DFT results

the fcc Rh(111) / 7.1 C atoms per nm² / fcc Rh(111) junction, listed from the bottom up, close-packed rows parallel, the two leads twinned by r2SCAN meta-GGA (remark: an idealized interface) → Q_Bader/A of the C -4.2 e/nm²
6.9 C atoms/nm² at the interface between CsCl-type NiAl(110) and CsCl-type NiAl(110), listed from the bottom up, close-packed rows parallel by r2SCAN meta-GGA (remark: an idealized interface; a lower structure may exist) → Q_Bader/A of the C -7.4 e/nm²
B20 CoSi(001)/C/B20 CoSi(001) junction with 7.8 C atoms/nm², listed from the bottom up, close-packed rows parallel by r2SCAN meta-GGA (remark: an idealized interface; a lower structure may exist) → Q_Bader/A of the C -4.2 e/nm²
the C11b MoSi2(110) / 2.8 C atoms per nm² / C11b MoSi2(110) junction, listed from the bottom up, close-packed rows parallel by r2SCAN meta-GGA (remark: an idealized interface) → Q_Bader/A of the C -5.2 e/nm²